* SiC (space group P63mc), Frank partial of vacancy type, 4H polytype, Burgers vector 1/4[0001], line along ⟨11-20⟩, fault plane (0001), lowest core structure found, dipole array with cores 16 Å apart: r²SCAN (remark: not checked against measurements) shortest Si-C bond length at the Si core 1.82 Å, length of the most extended silicon–carbon bond at the silicon core 2.07 Å, length of the shortest silicon-silicon bond at the Si core 2.26 Å, maximum Si–Si bond length at the Si core 2.51 Å